First-principles data

formula & symmetry & method & result \\
\hline
Rb3Na2US6 (rubidium sodium uranium sulfide) & C2/m, monoclinic & r2SCAN+rVV10 & band centre from the Fermi level (filled shells, S 3p) -1.28 eV \\
La8SiAs5 & I-4 & r2SCAN+rVV10 & band centre from the Fermi level (filled shells, As 4s) -10.60 eV; electrons per atom (filled shells, As 4p) 3.7; band centre from the Fermi level (filled shells, As 4p) -2.73 eV \\
Zn$_{2}$SnSb$_{3}$ & Cc & r2SCAN+rVV10 & band centre from the Fermi level (filled shells, Sb 5s) -8.98 eV; electrons per atom (filled shells, Sb 5p) 3.9; band centre from the Fermi level (filled shells, Sb 5p) -2.19 eV \\
Zr2Cr4Ge3C3 & C2/c & r2SCAN & band centre from the Fermi level (filled shells, Ge 4p) -4.06 eV; electrons per atom (filled shells, C 2p) 3.3; band centre from the Fermi level (filled shells, C 2p) -4.42 eV \\
U3Ta2NbC6 & C2/m & r2SCAN & band centre from the Fermi level (filled shells, C 2p) -3.32 eV \\
La$_{2}$ZnSb$_{4}$ & P$\bar{4}$m2 & r2SCAN+rVV10 & band centre from the Fermi level (filled shells, Sb 5s) -9.05 eV; electrons per atom (filled shells, Sb 5p) 3.6; band centre from the Fermi level (filled shells, Sb 5p) -2.30 eV \\
Cs$_{3}$In$_{2}$Br$_{7}$ & I4/mmm & r2SCAN+rVV10 & band centre from the Fermi level (filled shells, Br 4p) -3.62 eV \\
Ba$_{2}$In$_{2}$SnBi$_{4}$ & C2/m & r2SCAN+rVV10 & band centre from the Fermi level (filled shells, Sn 5s) -6.50 eV; electrons per atom (filled shells, Sn 5p) 2.3; band centre from the Fermi level (filled shells, Sn 5p) -2.97 eV; electrons per atom (filled shells, Bi 6s) 1.8; band centre from the Fermi level (filled shells, Bi 6s) -10.94 eV; electrons per atom (filled shells, Bi 6p) 3.7 \\
Ag$_{7}$BiSe$_{6}$ & R3 & r2SCAN & band centre from the Fermi level (filled shells, Se 4p) -2.61 eV \\
Ba$_{2}$Ga$_{2}$Ge$_{2}$P & C2/m & r2SCAN & band centre from the Fermi level (filled shells, Ge 4s) -8.43 eV; electrons per atom (filled shells, Ge 4p) 3.1; band centre from the Fermi level (filled shells, Ge 4p) -2.92 eV; electrons per atom (filled shells, P 3p) 4.4; band centre from the Fermi level (filled shells, P 3p) -2.50 eV \\
La8Bi4AsTe3 & R-3m & r2SCAN+rVV10 & band centre from the Fermi level (filled shells, Bi 6p) -2.23 eV; electrons per atom (filled shells, As 4s) 1.5; band centre from the Fermi level (filled shells, As 4s) -10.51 eV; electrons per atom (filled shells, As 4p) 3.9; band centre from the Fermi level (filled shells, As 4p) -2.60 eV; electrons per atom (filled shells, Te 5s) 1.6 \\
NaLuCu$_{2}$P$_{2}$ & P$\bar{3}$m1 & r2SCAN & band centre from the Fermi level (filled shells, P 3p) -3.71 eV \\
Ba$_{3}$GaAs & C2/m & r2SCAN+rVV10 & band centre from the Fermi level (filled shells, As 4s) -9.81 eV; electrons per atom (filled shells, As 4p) 4.9; band centre from the Fermi level (filled shells, As 4p) -1.90 eV \\
KNiUS$_{4}$ & P2$_{1}$/m & r2SCAN & band centre from the Fermi level (filled shells, U 5f) -0.93 eV; electrons per atom (filled shells, S 3p) 4.5; band centre from the Fermi level (filled shells, S 3p) -3.04 eV \\
Hg$_{2}$GeSe & Pmn2$_{1}$ & r2SCAN+rVV10 & band centre from the Fermi level (filled shells, Se 4p) -3.71 eV \\
Li3YbSb2 (lithium ytterbium antimonide) & P-3m1, trigonal & r2SCAN & band centre from the Fermi level (filled shells, Sb 5p) -1.69 eV \\
Gd$_{2}$CoSiI$_{2}$ & P3m1 & r2SCAN+rVV10 & band centre from the Fermi level (filled shells, Si 3p) -2.56 eV; electrons per atom (filled shells, I 5p) 5.2; band centre from the Fermi level (filled shells, I 5p) -3.36 eV \\
TlV2Cl8 & C2/m & r2SCAN+U+rVV10 & band centre from the Fermi level (filled shells, Cl 3p) -3.16 eV \\
Yb$_{2}$Mn$_{12}$P$_{7}$ & P$\bar{6}$ & r2SCAN & band centre from the Fermi level (filled shells, P 3p) -4.70 eV \\
CsAmTe$_{4}$ & P4/nbm & r2SCAN+rVV10 & band centre from the Fermi level (filled shells, Te 5s) -10.78 eV; electrons per atom (filled shells, Te 5p) 4.3; band centre from the Fermi level (filled shells, Te 5p) -2.29 eV \\
BaLa$_{4}$Se$_{6}$ & Cmcm & r2SCAN+rVV10 & band centre from the Fermi level (filled shells, Se 4p) -3.69 eV \\
Sc$_{4}$GeSiC$_{2}$ & P$\bar{6}$m2 & r2SCAN & band centre from the Fermi level (filled shells, Si 3p) -1.96 eV; electrons per atom (filled shells, C 2p) 3.5; band centre from the Fermi level (filled shells, C 2p) -1.81 eV \\
intermetallic Ba2AlBi2 & Ibam, orthorhombic & r2SCAN+rVV10 & band centre from the Fermi level (filled shells, Bi 6p) -2.57 eV \\
Sn$_{3}$As$_{2}$P & I4/mmm & r2SCAN & band centre from the Fermi level (filled shells, As 4p) -3.33 eV; electrons per atom (filled shells, P 3p) 3.7; band centre from the Fermi level (filled shells, P 3p) -3.28 eV \\
KAgCmTe3 & Cmcm & r2SCAN+rVV10 & band centre from the Fermi level (filled shells, Cm 5f) -2.96 eV; electrons per atom (filled shells, Te 5s) 1.8; band centre from the Fermi level (filled shells, Te 5s) -10.29 eV; electrons per atom (filled shells, Te 5p) 4.6; band centre from the Fermi level (filled shells, Te 5p) -1.65 eV \\
La$_{6}$Sb$_{5}$S & C2/m & r2SCAN+rVV10 & band centre from the Fermi level (filled shells, Sb 5p) -2.17 eV; electrons per atom (filled shells, S 3p) 4.7; band centre from the Fermi level (filled shells, S 3p) -4.08 eV \\
La9B3C6I5 & Pmmn & r2SCAN & band centre from the Fermi level (filled shells, C 2p) -3.50 eV; electrons per atom (filled shells, I 5p) 5.2; band centre from the Fermi level (filled shells, I 5p) -5.15 eV \\
La2Ge2Bi & Cmmm & r2SCAN+rVV10 & band centre from the Fermi level (filled shells, Ge 4p) -3.05 eV; electrons per atom (filled shells, Bi 6s) 1.7; band centre from the Fermi level (filled shells, Bi 6s) -10.93 eV; electrons per atom (filled shells, Bi 6p) 3.4; band centre from the Fermi level (filled shells, Bi 6p) -2.49 eV \\
Ce$_{6}$PSe$_{3}$S$_{2}$ & C2/m & r2SCAN & band centre from the Fermi level (filled shells, Se 4p) -4.31 eV; electrons per atom (filled shells, S 3p) 4.5; band centre from the Fermi level (filled shells, S 3p) -4.75 eV \\
Ti$_{2}$Nb$_{2}$GaC$_{3}$ & P6$_{3}$/mmc & r2SCAN & band centre from the Fermi level (filled shells, Ga 4p) -2.41 eV; electrons per atom (filled shells, C 2p) 3.3; band centre from the Fermi level (filled shells, C 2p) -4.02 eV \\
Rb$_{3}$SrCe$_{2}$S$_{6}$ & C2/m & r2SCAN+rVV10 & band centre from the Fermi level (filled shells, S 3p) -2.24 eV \\
La$_{5}$SbTe$_{5}$ & C2/m & r2SCAN+rVV10 & band centre from the Fermi level (filled shells, Sb 5p) -2.49 eV; electrons per atom (filled shells, Te 5s) 1.6; band centre from the Fermi level (filled shells, Te 5s) -11.63 eV; electrons per atom (filled shells, Te 5p) 4.5; band centre from the Fermi level (filled shells, Te 5p) -3.30 eV \\